compound & space group & system & theory & remark & result \\
\hline
SnSi4Ge2C & Pm & +2% biaxial strain in the (001) plane & PET-OMAD-S (machine-learned potential) & without LO-TO splitting & highest Γ-point phonon frequency 721 cm⁻¹ \\
CdBeO2 & Pmn2_1, No. 31 & - & PBEsol+D3(BJ)-ATM & - & volume 10.0 Å3/atom \\
AuPtLaAl & R3m, No. 160 & - & revTPSS & - & formation energy -0.83 eV atom⁻¹ \\
IrTaSi & F-43m, No. 216 & - & RPA@r2SCAN & - & formation energy -0.70 eV atom⁻¹ \\